Simulation summary

tetragonal LaIrGeO [P4/nmm] by r²SCAN → mean atoms-in-molecules (AIM) charge on La 2.01 e, mean atoms-in-molecules (AIM) charge on Ir -0.75 e, mean atoms-in-molecules (AIM) charge on Ge 0.09 e, mean atoms-in-molecules (AIM) charge on O -1.35 e
triclinic Cr₂Mn₂₁C₆ [P1] by r²SCAN → mean atoms-in-molecules (AIM) charge on Cr 0.50 e, mean atoms-in-molecules (AIM) charge on Mn 0.39 e, mean atoms-in-molecules (AIM) charge on C -1.54 e
tetragonal Ca₂Pt₄Ga₃Sb [P4̄m2] by r²SCAN → mean atoms-in-molecules (AIM) charge on Ca 1.48 e, mean atoms-in-molecules (AIM) charge on Pt -1.23 e, mean atoms-in-molecules (AIM) charge on Ga 0.53 e, mean atoms-in-molecules (AIM) charge on Sb 0.37 e
monoclinic Ra₂YCo₃O₇ [P2/m] by r2SCAN+U → mean atoms-in-molecules (AIM) charge on Ra 1.58 e, mean atoms-in-molecules (AIM) charge on Y 2.25 e, mean atoms-in-molecules (AIM) charge on Co 1.31 e, mean atoms-in-molecules (AIM) charge on O -1.33 e
monoclinic Np(SO₄)₂ [C2/m] by r2SCAN+U → mean atoms-in-molecules (AIM) charge on Np 2.74 e, mean atoms-in-molecules (AIM) charge on S 4.08 e, mean atoms-in-molecules (AIM) charge on O -1.36 e
Gd4O4Se3 [Amm2] by r²SCAN → mean atoms-in-molecules (AIM) charge on Gd 2.07 e, mean atoms-in-molecules (AIM) charge on O -1.38 e, mean atoms-in-molecules (AIM) charge on Se -0.92 e
tetragonal CaTiNi₂ [P4/mmm] by r²SCAN → mean atoms-in-molecules (AIM) charge on Ca 1.23 e, mean atoms-in-molecules (AIM) charge on Ti 1.34 e, mean atoms-in-molecules (AIM) charge on Ni -1.28 e
tetragonal Ra₂MnSi₂O₇ [P4̄2₁m] by r2SCAN+U → mean atoms-in-molecules (AIM) charge on Ra 1.68 e, mean atoms-in-molecules (AIM) charge on Mn 1.51 e, mean atoms-in-molecules (AIM) charge on Si 3.30 e, mean atoms-in-molecules (AIM) charge on O -1.64 e
hexagonal Ni₃PtCu₃ [P6₃/m] by r²SCAN → mean atoms-in-molecules (AIM) charge on Ni 0.15 e, mean atoms-in-molecules (AIM) charge on Pt -0.69 e, mean atoms-in-molecules (AIM) charge on Cu 0.08 e
triclinic C₁₂H₈Cl₃NO₂S [P1̄] by r2SCAN+rVV10 → mean atoms-in-molecules (AIM) charge on C 0.05 e, mean atoms-in-molecules (AIM) charge on H 0.15 e, mean atoms-in-molecules (AIM) charge on O -1.39 e, mean atoms-in-molecules (AIM) charge on N -1.46 e, mean atoms-in-molecules (AIM) charge on S 3.19 e, mean atoms-in-molecules (AIM) charge on Cl -0.24 e
Ta3NbGa2C2 [P3m1] by r²SCAN → mean atoms-in-molecules (AIM) charge on Ta 1.35 e, mean atoms-in-molecules (AIM) charge on Nb 1.26 e, mean atoms-in-molecules (AIM) charge on Ga -0.68 e, mean atoms-in-molecules (AIM) charge on C -1.97 e
monoclinic C₁₄H₁₁O₄Rb [C2/c] by r2SCAN+rVV10 → mean atoms-in-molecules (AIM) charge on Rb 0.91 e, mean atoms-in-molecules (AIM) charge on H 0.11 e, mean atoms-in-molecules (AIM) charge on C 0.21 e, mean atoms-in-molecules (AIM) charge on O -1.27 e
orthorhombic Pt₂Cu₅B [Pbam] by r²SCAN → mean atoms-in-molecules (AIM) charge on Pt -0.60 e, mean atoms-in-molecules (AIM) charge on Cu 0.17 e, mean atoms-in-molecules (AIM) charge on B 0.35 e
monoclinic MgFeSnF₆ [C2] by r2SCAN+U → mean atoms-in-molecules (AIM) charge on Mg 1.79 e, mean atoms-in-molecules (AIM) charge on Fe 1.59 e, mean atoms-in-molecules (AIM) charge on Sn 1.70 e, mean atoms-in-molecules (AIM) charge on F -0.85 e
orthorhombic TlPbInF₆ [Imma] by r²SCAN → mean atoms-in-molecules (AIM) charge on Tl 0.92 e, mean atoms-in-molecules (AIM) charge on Pb 1.62 e, mean atoms-in-molecules (AIM) charge on In 2.18 e, mean atoms-in-molecules (AIM) charge on F -0.79 e
monoclinic Rb₃LaY₂S₆ [C2/m] by r2SCAN+rVV10 → mean atoms-in-molecules (AIM) charge on Rb 0.80 e, mean atoms-in-molecules (AIM) charge on La 1.92 e, mean atoms-in-molecules (AIM) charge on Y 2.04 e, mean atoms-in-molecules (AIM) charge on S -1.40 e
PaHI6 [C2/m] by r2SCAN+rVV10 → mean atoms-in-molecules (AIM) charge on Pa 2.13 e, mean atoms-in-molecules (AIM) charge on H 0.11 e, mean atoms-in-molecules (AIM) charge on I -0.37 e
orthorhombic Nb₄VB₆ [Cmmm] by r²SCAN → mean atoms-in-molecules (AIM) charge on Nb 1.07 e, mean atoms-in-molecules (AIM) charge on V 1.30 e, mean atoms-in-molecules (AIM) charge on B -0.93 e
tetragonal Sc₂Zr₂BiAs [I4mm] by r²SCAN → mean atoms-in-molecules (AIM) charge on Sc 1.42 e, mean atoms-in-molecules (AIM) charge on Zr 0.52 e, mean atoms-in-molecules (AIM) charge on Bi -1.89 e, mean atoms-in-molecules (AIM) charge on As -1.99 e
cubic ThTl₃ [Pm3̄m] by r²SCAN → mean atoms-in-molecules (AIM) charge on Th 1.55 e, mean atoms-in-molecules (AIM) charge on Tl -0.52 e
La2ZnIrO6 [R-3] by r²SCAN → mean atoms-in-molecules (AIM) charge on La 2.15 e, mean atoms-in-molecules (AIM) charge on Zn 1.39 e, mean atoms-in-molecules (AIM) charge on Ir 1.68 e, mean atoms-in-molecules (AIM) charge on O -1.23 e
tetragonal YPtB₄ [I4/mmm] by r²SCAN → mean atoms-in-molecules (AIM) charge on Y 1.90 e, mean atoms-in-molecules (AIM) charge on Pt -0.78 e, mean atoms-in-molecules (AIM) charge on B -0.28 e
tetragonal Ti₃Pt₄Bi₂Sb₂ [I4̄2m] by r²SCAN → mean atoms-in-molecules (AIM) charge on Ti 1.54 e, mean atoms-in-molecules (AIM) charge on Pt -1.42 e, mean atoms-in-molecules (AIM) charge on Bi 0.15 e, mean atoms-in-molecules (AIM) charge on Sb 0.39 e
monoclinic Pu₂Br₂Cl₃ [C2/m] by r2SCAN+U → mean atoms-in-molecules (AIM) charge on Pu 1.82 e, mean atoms-in-molecules (AIM) charge on Br -0.70 e, mean atoms-in-molecules (AIM) charge on Cl -0.75 e
monoclinic C₁₃H₁₅FN₂O₂ [C2/c] by r2SCAN+rVV10 → mean atoms-in-molecules (AIM) charge on C 0.11 e, mean atoms-in-molecules (AIM) charge on H 0.31 e, mean atoms-in-molecules (AIM) charge on O -1.26 e, mean atoms-in-molecules (AIM) charge on N -1.37 e, mean atoms-in-molecules (AIM) charge on F -0.82 e
orthorhombic ordered Cs₀.₅Li₀.₅TlSe [Pmc2₁] by r2SCAN+rVV10 → mean atoms-in-molecules (AIM) charge on Cs 0.75 e, mean atoms-in-molecules (AIM) charge on Li 0.87 e, mean atoms-in-molecules (AIM) charge on Tl 0.41 e, mean atoms-in-molecules (AIM) charge on Se -1.22 e
orthorhombic LaIn [Cmcm] by r²SCAN → mean atoms-in-molecules (AIM) charge on La 1.34 e, mean atoms-in-molecules (AIM) charge on In -1.34 e
Cs3K2NpO6 [C2/m] by r²SCAN → mean atoms-in-molecules (AIM) charge on Cs 0.82 e, mean atoms-in-molecules (AIM) charge on K 0.84 e, mean atoms-in-molecules (AIM) charge on Np 2.86 e, mean atoms-in-molecules (AIM) charge on O -1.17 e
monoclinic La₃Ru₂Al₃ [C2/m] by r²SCAN → mean atoms-in-molecules (AIM) charge on La 1.19 e, mean atoms-in-molecules (AIM) charge on Ru -1.99 e, mean atoms-in-molecules (AIM) charge on Al 0.13 e
monoclinic MgTi₁₁O₂₀ [Pm] by r2SCAN+U → mean atoms-in-molecules (AIM) charge on Mg 1.77 e, mean atoms-in-molecules (AIM) charge on Ti 2.21 e, mean atoms-in-molecules (AIM) charge on O -1.30 e
monoclinic Mg₁₆AgZn₁₂ [Cm] by r²SCAN → mean atoms-in-molecules (AIM) charge on Mg 1.43 e, mean atoms-in-molecules (AIM) charge on Ag -2.01 e, mean atoms-in-molecules (AIM) charge on Zn -1.73 e
orthorhombic Li₃CuCl₆ [Cmc2₁] by r²SCAN → mean atoms-in-molecules (AIM) charge on Li 0.91 e, mean atoms-in-molecules (AIM) charge on Cu 1.03 e, mean atoms-in-molecules (AIM) charge on Cl -0.63 e